Calculated properties

## amorphous Al2O3 sandwiched between TaN(001) electrodes, O atom (bonded to 4 Al at 1.78 to 2.16 Å; 5.2 Å into the amorphous Al2O3 from the electrode's outer plane) in a stack
LAK ΔSCF on r²SCAN geometries results
remark: atoms' shifts narrowly missed their lab check; one small model of the interface; the stack has a lower, rebuilt form; the shift's zero is unsure by a few tenths of an eV
core-level O 1s binding-energy shift (relative to the mean line 3 to 5.5 Å from the metal in the amorphous Al2O3): 0.56 eV

## zircon-type ZrSiO4, pair made of a fluorine substitutional on oxygen and an aluminum substitutional on silicon, charge 0, atom: O with 1 Al at 1.70 Å and 2 Zr at 2.05 to 2.22 Å, 1.7 Å from the defect
HSE06 ΔSCF on r²SCAN geometries results
remark: such values missed their lab check
core-level O 1s binding-energy shift (relative to the perfect crystal): -0.76 eV

## amorphous oxide with a metal composition of In:Ga:Zn = 4:2:3, O atom (neighbours Zn at 1.96 Å (which has 3 O), Zn at 2.00 Å (4 O), In at 2.16 Å (5 O), In at 2.20 Å (4 O); 2.58 Å from the defect) at an O vacancy (charge 0; the missing O was bonded to 2 In and 1 Zn; nearest metals In at 1.8 Å, Zn at 2.0 Å, In at 2.1 Å, In at 3.5 Å and Ga at 3.5 Å)
LAK ΔSCF on r²SCAN geometries results
remark: not checked against measurements; a learned potential made the glass
core-level O 1s binding-energy shift (relative to its element's mean in the defect-free film): 0.21 eV

## (SH + H)/Ge(100)-(2×1) (one pair per dimer, all SH on one side of the row), O atom (in ClMoO2; bonded to Mo; one of 2 alike) of the adsorbed product of the step S-H* + MoO2Cl2 → S-MoO2Cl* + HCl, adsorbed at a surface density of 0.78 × 10¹⁴ per cm²
r²SCAN ΔSCF on r²SCAN+rVV10 geometries results
remark: not checked against measurements; the product may have lower forms; less sure, as electrons probably drifted into a level that the hole pulls down
core-level O 1s binding-energy shift (relative to O bonded to Mo in gaseous MoO2Cl2): -2.85 eV
final-state (screening) part of the O 1s shift (relative to O bonded to Mo in gaseous MoO2Cl2): -2.33 eV

## MgO, pair made of an oxygen vacancy and an aluminum substitutional on magnesium, charge +1, atom: O with 1 Al at 1.94 Å and 5 Mg at 2.12 to 2.26 Å, 1.9 Å from the defect
HSE06 ΔSCF on r²SCAN geometries results
remark: such values missed their lab check
core-level O 1s binding-energy shift (relative to the perfect crystal): 0.78 eV

## bare h-La2O3(0001), O atom (bonded to H and C, and to La of the surface; donating an H bond to O) of intact adsorbed MeOH, adsorbed at a surface density of 0.83 × 10¹⁴ per cm²
r²SCAN ΔSCF on r²SCAN+rVV10 geometries results
remark: not checked against measurements; at best metastable, as a reacted form is lower; a little less sure, as it converged slowly
core-level O 1s binding-energy shift (relative to O bonded to H and C in gaseous MeOH): -2.04 eV
final-state (screening) part of the O 1s shift (relative to O bonded to H and C in gaseous MeOH): -2.00 eV

## hafnon (HfSiO4), pair made of a lanthanum substitutional on hafnium and a boron substitutional on silicon, charge 0, atom: O with 1 Si at 1.61 Å, 1 Hf at 2.16 Å and 1 La at 2.30 Å, 2.3 Å from the defect
PBEsol ΔSCF on r²SCAN geometries results
remark: such values missed their lab check
core-level O 1s binding-energy shift (relative to the perfect crystal): -0.40 eV

## amorphous Ga-Zn mixed oxide with a molar Ga-to-Zn ratio of 1:5, O atom (neighbours Ga at 1.83 Å (which has 4 O), Zn at 2.04 Å (4 O), Zn at 2.08 Å (4 O), Zn at 2.23 Å (5 O); 3.88 Å from the defect) at an O vacancy (charge +2; the missing O was bonded to 4 Zn; nearest metals Zn at 1.6 Å, Zn at 1.9 Å, Zn at 2.2 Å, Zn at 2.5 Å and Zn at 3.1 Å)
HSE06 ΔSCF on r²SCAN geometries results
remark: not checked against measurements; a learned potential made the glass; includes a lasting rearrangement of the glass; without the cell's charged background, about 0.2 eV higher per unit of positive charge
core-level O 1s binding-energy shift (relative to its element's mean in the defect-free film): -0.08 eV

## SiO2 on Si0.75Ge0.25(110) strained to Si, O atom (bonded to 2 Si at 1.61 to 1.65 Å with an angle of 138°; 3.3 Å from the defect's centre; 0.4 Å into the amorphous SiO2 from the interface) at a Si dangling bond (backed by three Si, a centre of the Pb family) (charge 0; spin moment 1 μB; 1.0 Å into the Si0.75Ge0.25 from the interface) in a stack
PBEsol ΔSCF on HSE06 geometries results
remark: atoms' shifts narrowly missed their lab check; one small model of the interface; the mean of any spin-split line
core-level O 1s binding-energy shift (relative to the mean line inside the amorphous SiO2 without the defect): -1.02 eV

## SiO2 on a 4H-SiC(11-20) substrate, O atom (bonded to 3 Si at 1.73 to 1.96 Å; 0.4 Å from the defect's centre; 1.1 Å into the 4H-SiC from the interface) at a C vacancy (charge 0; 0.8 Å into the 4H-SiC from the interface) in a stack
PBEsol ΔSCF on HSE06 geometries results
remark: atoms' shifts narrowly missed their lab check; one small model of the interface; atoms move off their sites; includes this model's interface dipole
core-level O 1s binding-energy shift (relative to the mean line inside the amorphous SiO2 without the defect): 0.15 eV
initial-state part of the O 1s shift (relative to the mean line inside the amorphous SiO2 without the defect): 1.45 eV
final-state (screening) part of the O 1s shift (relative to the mean line inside the amorphous SiO2 without the defect): -1.30 eV

## clean (111) surface of aluminum, O atom (bonded to 3 Al of the surface) of the adsorbed product of the step OMe* → O* + CH3* (earlier: OMe is adsorbed alone), adsorbed at a surface density of 0.91 × 10¹⁴ per cm²
PBEsol ΔSCF on r²SCAN+rVV10 geometries results
remark: not checked against measurements; the product may have lower forms
core-level O 1s binding-energy shift (relative to O bonded to H and C in gaseous MeOH, after adding the adsorbate-free surface's work function): -3.99 eV

## hydroxylated α-Al2O3(1-102), with 4.1 terminal OH and 4.1 bridging OH per nm², O atom (bonded to H and C; donating an H bond to O) of intact adsorbed acetylacetone (enol), coverage 0.82 per nm²
HSE06 ΔSCF on r²SCAN+rVV10 geometries results
remark: not checked against measurements; at best metastable, as a reacted form is lower
core-level O 1s binding-energy shift (relative to O bonded to H and C in gaseous Hacac): -0.42 eV

## bare (010) face of beta-Ga2O3, O atom (bonded to H and C; donating an H bond to O) of intact adsorbed acetylacetone (enol), adsorbed at a surface density of 0.73 × 10¹⁴ per cm²
r²SCAN ΔSCF on r²SCAN+rVV10 geometries results
remark: not checked against measurements; the surface is metastable, as it has a lower form; at best metastable, as a reacted form is lower; a bond of the surface opens
core-level O 1s binding-energy shift (relative to O bonded to H and C in gaseous Hacac): -1.32 eV
initial-state part of the O 1s shift (relative to O bonded to H and C in gaseous Hacac): -0.51 eV
final-state (screening) part of the O 1s shift (relative to O bonded to H and C in gaseous Hacac): -0.81 eV

## Si4O5N2 on Si(001), O atom (bonded to 2 Si at 1.62 to 1.67 Å with an angle of 129°; 1.9 Å from the defect's centre; 5.2 Å into the amorphous Si4O5N2 from the other interface) at a Si dangling bond (backed by two N and one O) with added F (charge 0; 4.1 Å into the amorphous Si4O5N2 from the interface) in a stack
HSE06 ΔSCF results
remark: atoms' shifts narrowly missed their lab check; one small model of the interface
core-level O 1s binding-energy shift (relative to the same atom without the defect): 0.32 eV

## amorphous HfO2 on amorphous Al2O3, O atom (bonded to 3 Al at 1.73 to 1.87 Å; 4.8 Å from the defect's centre; 4.2 Å into the amorphous Al2O3 from the interface) at an O vacancy (charge 0; 3.1 Å into the amorphous Al2O3 from the interface) in a stack
r²SCAN ΔSCF on HSE06 geometries results
remark: atoms' shifts narrowly missed their lab check; one small model of the interface
core-level O 1s binding-energy shift (relative to the same atom without the defect): -0.08 eV

## amorphous Al2O3 on monolayer WSe2, O atom (bonded to 2 Al at 1.68 to 1.72 Å with an angle of 116°; 0.0 Å from the defect's centre; 1.5 Å into the amorphous Al2O3 from the interface) at an O dangling bond (backed by two Al) (charge -1; 1.5 Å into the amorphous Al2O3 from the interface) in a stack
HSE06 ΔSCF on HSE06+D3(BJ) geometries results
remark: atoms' shifts narrowly missed their lab check; one small model of the interface
core-level O 1s binding-energy shift (relative to the same atom without the defect): -4.01 eV

## hydroxylated (0001) surface of wurtzite ZnO with 5.6 bridging OH groups per nm², O atom (in C4H9O; bonded to C, and to 2 Zn of the surface) of the adsorbed product of the step OH* + tBuOH → OtBu* + H2O, adsorbed at a surface density of 0.92 × 10¹⁴ per cm²
PBEsol ΔSCF on r²SCAN+rVV10 geometries results
remark: not checked against measurements; the slab has an unscreened polarization field; the product may have lower forms
core-level O 1s binding-energy shift (relative to O bonded to H and C in gaseous tBuOH): -4.21 eV

## amorphous In-Ga mixed oxide with a molar In-to-Ga ratio of 1:5, O atom (of a hydroxyl; neighbours Ga at 1.92 Å (which has 4 O), In at 2.24 Å (5 O); H at 0.996 Å; 1.0 Å from the defect) at interstitial H (charge -1; as a hydroxyl; nearest metals Ga at 2.6 Å, In at 2.7 Å, Ga at 2.8 Å, Ga at 2.9 Å and Ga at 3.2 Å)
HSE06 ΔSCF on r²SCAN geometries results
remark: a learned potential made the glass; metals trap two of the electrons, and in HSE06 such forms are almost never as stable as charge +1; includes a lasting rearrangement of the glass; without the cell's charged background, about 0.2 eV higher per unit of positive charge
core-level O 1s binding-energy shift (relative to its element's mean in the defect-free film): 0.94 eV

## amorphous Ga-Zn mixed oxide with a molar Ga-to-Zn ratio of 2:1, O atom (of a hydroxyl; neighbours Zn at 1.91 Å (which has 4 O), Ga at 2.03 Å (5 O); H at 0.974 Å; 0.97 Å from the defect) at interstitial H (charge +1; as a hydroxyl; nearest metals Zn at 2.4 Å, Zn at 2.5 Å, Ga at 2.6 Å, Zn at 2.7 Å and Ga at 3.0 Å)
LAK ΔSCF on r²SCAN geometries results
remark: a learned potential made the glass; includes a lasting rearrangement of the glass; without the cell's charged background, about 0.2 eV higher per unit of positive charge
core-level O 1s binding-energy shift (relative to its element's mean in the defect-free film): 1.06 eV

## amorphous Al2O3 with an amorphous ZrO2 overlayer, O atom (bonded to 2 Al at 1.80 to 1.83 Å and 1 Zr at 2.17 Å; 4.7 Å from the defect's centre; 0.1 Å into the amorphous ZrO2 from the interface) at an O vacancy (charge +2; 0.9 Å into the amorphous Al2O3 from the interface) in a stack
r²SCAN ΔSCF on HSE06 geometries results
remark: atoms' shifts narrowly missed their lab check; one small model of the interface; includes a wider rearrangement of the stack; atoms move off their sites
core-level O 1s binding-energy shift (relative to the same atom without the defect): 1.13 eV

## amorphous oxide with a metal composition of In:Ga:Zn = 5:1:3, O atom (neighbours Ga at 1.89 Å (which has 4 O), Zn at 2.02 Å (4 O), In at 2.24 Å (6 O), In at 2.35 Å (5 O); 3.54 Å from the defect) at an O vacancy with one H 3.7 Å away (charge +1; as H on metal; the missing O was bonded to 3 In and 1 Zn; the metals nearest to the vacant site are Zn at 1.6 Å, In at 2.1 Å, In at 2.6 Å, Zn at 3.0 Å and In at 3.0 Å)
LAK ΔSCF on r²SCAN geometries results
remark: not checked against measurements; a learned potential made the glass; without the cell's charged background, about 0.2 eV higher per unit of positive charge
core-level O 1s binding-energy shift (relative to its element's mean in the defect-free film): 0.10 eV

## amorphous HfO2 film on a monolayer of WS2, O atom (bonded to 4 Hf at 2.06 to 2.44 Å; 4.2 Å from the defect's centre; 4.1 Å into the amorphous HfO2 from the other interface) at an O vacancy (charge +2; 6.2 Å into the amorphous HfO2 from the interface) in a stack
r²SCAN ΔSCF on HSE06+D3(BJ) geometries results
remark: atoms' shifts narrowly missed their lab check; one small model of the interface; includes a wider rearrangement of the stack
core-level O 1s binding-energy shift (relative to the same atom without the defect): 0.86 eV

## amorphous In-Zn oxide (In:Zn = 1:2), random atom, defect-free
HSE06 ΔSCF on r²SCAN geometries results
remark: not checked against measurements; a learned potential made the glass
core-level O 1s binding-energy shift (relative to its element's mean in the defect-free film, mean over 56 sites): -0.01 eV
core-level O 1s binding-energy shift (relative to its element's mean in the defect-free film, lowest of 56 sites): -0.89 eV
core-level O 1s binding-energy shift (relative to its element's mean in the defect-free film, highest of 56 sites): 0.49 eV
scatter (1σ) of the core-level O 1s binding-energy shift (over 56 sites): 0.29 eV
core-level O 1s binding-energy shift (relative to its element's mean in the defect-free film, mean over the 4 sites where it's bonded to 2 In and 1 Zn): -0.17 eV
core-level O 1s binding-energy shift (relative to its element's mean in the defect-free film, mean over the 17 sites where it's bonded to 2 In and 2 Zn): -0.08 eV

## rhombohedral LaAlO3 in R-3c, pair made of hydrogen at an interstitial site and an aluminum vacancy, charge -2, atom: O with 1 H at 0.98 Å, 1 Al at 1.93 Å and 4 La at 2.48 to 2.88 Å, 1.0 Å from the defect
HSE06 ΔSCF on r²SCAN geometries results
remark: such values missed their lab check
core-level O 1s binding-energy shift (relative to the perfect crystal): 1.39 eV

## amorphous oxide with a metal composition of In:Ga:Zn = 2:1:1, O atom (neighbours Ga at 1.89 Å (which has 5 O), In at 2.14 Å (6 O), In at 2.18 Å (6 O), In at 2.48 Å (6 O)), no defects, quench #8
HSE06 ΔSCF on r²SCAN geometries results
remark: not checked against measurements; a learned potential made the glass
core-level O 1s binding-energy shift (relative to its element's mean in the defect-free film): -0.07 eV

## clean (111) surface of iridium, O atom (in C2CoNO3; bonded to C; O-C 1.14 Å) of reacted Co(CO)3(NO) (split into C2CoNO3 (on Ir) and CO (on Ir)), adsorbed at a surface density of 0.98 × 10¹⁴ per cm²
r²SCAN ΔSCF on r²SCAN+rVV10 geometries results
remark: not checked against measurements; other products may be lower; a charge-transfer final state, so the main line may lie higher
core-level O 1s binding-energy shift (relative to O bonded to C in gaseous Co(CO)3(NO), after adding the adsorbate-free surface's work function): -2.35 eV
final-state (screening) part of the O 1s shift (relative to O bonded to C in gaseous Co(CO)3(NO), after adding the adsorbate-free surface's work function): -2.53 eV

## a-InGaZnO4, O atom (neighbours Ga at 1.85 Å (which has 4 O), Zn at 2.01 Å (2 O), In at 2.11 Å (5 O); 3.26 Å from the defect) at an O vacancy with one H 2.2 Å away (charge -1; as H on metal; the missing O was bonded to 1 Ga and 2 Zn; the metals nearest to the vacant site are Zn at 1.6 Å, Ga at 1.7 Å, Zn at 1.7 Å, Zn at 2.7 Å and Zn at 3.3 Å)
r²SCAN ΔSCF results
remark: not checked against measurements; a learned potential made the glass; it may ionize in a larger cell; metals trap two of the electrons, and in HSE06 such forms are almost never as stable as charge +1; without the cell's charged background, about 0.2 eV higher per unit of positive charge
core-level O 1s binding-energy shift (relative to its element's mean in the defect-free film): -0.10 eV

## monoclinic HfO2(010) film contacted on both sides by W(110), O atom (bonded to 4 Hf at 2.12 to 2.29 Å; 4.0 Å from the defect's centre; 4.1 Å into the monoclinic HfO2(010) from the electrode's outer plane) at N on O's site (1.5 Å outside the electrode's outer plane) in a stack
PBEsol ΔSCF on r²SCAN geometries results
remark: atoms' shifts narrowly missed their lab check; one small model of the interface; atoms move off their sites; the shift's zero is unsure by a few tenths of an eV
core-level O 1s binding-energy shift (relative to the mean line 3 to 5.5 Å from the metal in the monoclinic HfO2(010) without the defect): 0.45 eV
initial-state part of the O 1s shift (relative to the mean line 3 to 5.5 Å from the metal in the monoclinic HfO2(010) without the defect): 0.51 eV
final-state (screening) part of the O 1s shift (relative to the mean line 3 to 5.5 Å from the metal in the monoclinic HfO2(010) without the defect): -0.06 eV

## amorphous InGaZnO4 with an amorphous SiO2 overlayer, O atom (bonded to 2 Zn at 1.98 to 2.00 Å and 2 In at 2.19 Å; 2.7 Å from the defect's centre; 6.4 Å into the amorphous InGaZnO4 from the interface) at interstitial O (charge -2; 4.4 Å into the amorphous InGaZnO4 from the interface) in a stack
PBEsol ΔSCF on HSE06 geometries results
remark: atoms' shifts narrowly missed their lab check; one small model of the interface; atoms move off their sites; not converged with the cell's size
core-level O 1s binding-energy shift (relative to the same atom without the defect): -0.46 eV
initial-state part of the O 1s shift (relative to the same atom without the defect): -0.49 eV

## hydroxylated monoclinic HfO2(-111) surface (2.3 terminal OH/nm², 2.3 bridging OH/nm²), O atom (bonded to C and Hf, and to Hf of the surface; one of 2 alike) of intact adsorbed Hf(OtBu)4, adsorbed at a surface density of 0.57 × 10¹⁴ per cm²
r²SCAN ΔSCF on r²SCAN+rVV10 geometries results
remark: not checked against measurements
core-level O 1s binding-energy shift (relative to O bonded to C and Hf in gaseous Hf(OtBu)4): -0.19 eV
initial-state part of the O 1s shift (relative to O bonded to C and Hf in gaseous Hf(OtBu)4): 0.94 eV
final-state (screening) part of the O 1s shift (relative to O bonded to C and Hf in gaseous Hf(OtBu)4): -1.13 eV

## amorphous oxide with a metal composition of In:Ga:Zn = 1:4:1, O atom (of a hydroxyl; neighbours Ga at 1.93 Å (which has 4 O), Zn at 1.95 Å (4 O); H at 0.981 Å; 0.98 Å from the defect) at an O vacancy holding two H (charge +2; as one H on metal and a hydroxyl; the missing O was bonded to 2 Ga and 1 Zn; nearest metals Ga at 1.9 Å, Ga at 2.2 Å, Zn at 2.6 Å, Ga at 3.0 Å and Ga at 3.6 Å)
HSE06 ΔSCF on r²SCAN geometries results
remark: a learned potential made the glass; without the cell's charged background, about 0.2 eV higher per unit of positive charge
core-level O 1s binding-energy shift (relative to its element's mean in the defect-free film): 1.88 eV

## amorphous In3GaZn2O8 with an amorphous Al2O3 overlayer, O atom (bonded to 1 H at 1.00 Å, 1 Zn at 1.97 Å, 1 Ga at 2.02 Å and 1 In at 2.35 Å; bonded to the added H; 1.6 Å into the amorphous In3GaZn2O8 from the interface) at an O vacancy with added H (charge +3; 0.9 Å into the amorphous In3GaZn2O8 from the interface) in a stack
HSE06 ΔSCF results
remark: atoms' shifts narrowly missed their lab check; one small model of the interface; includes a wider rearrangement of the stack; atoms move off their sites; the passivant doesn't stay bonded at the defect
core-level O 1s binding-energy shift (relative to the same atom without the defect): 2.66 eV